When Mo_4 cluster on the clean m-ZrO2(-111) surface (most stable structure located, not reacted with the substrate) is calculated with PBEsol (remark: the same calculation in r2SCAN+rVV10 missed its lab check), the energy per atom relative to the bulk metal is 2.53 eV, the average binding energy per atom of the supported cluster, free-atom reference (positive = bound) is 4.59 eV and the energy required to break up into separate 2- and 2-atom clusters on the surface is 3.16 eV. We ran PBEsol on a 5-atom Nb cluster on bare GaN(10-10) (lowest form found, unreacted with the surface) (remark: the same calculation in r2SCAN+rVV10 missed its lab check; a larger cell may hold a lower, longer shape) and found that its energy per atom relative to the bulk metal is 1.62 eV. We ran rev-vdW-DF2 on Mg2 supported on trimethylsilylated α-cristobalite SiO2(101) with OSiMe3 and OH surface densities of 2.4 and 2.4 nm⁻², respectively (most stable structure located, not reacted with the substrate) (remark: the same calculation in r2SCAN+rVV10 missed its lab check; an atom lies within the surface) and found that its energy per atom relative to the bulk metal is 1.19 eV and its average binding energy per atom of the supported cluster, free-atom reference (positive = bound) is 0.18 eV. We ran PBEsol on Fe6/MoS2 monolayer, freestanding, with 1 in 16 top S atoms vacant (most stable structure located, not reacted with the substrate) (remark: the same calculation in r2SCAN+rVV10 missed its lab check) and found that its energy per atom relative to the bulk metal is 1.46 eV and its average binding energy per atom of the supported cluster, free-atom reference (positive = bound) is 4.19 eV.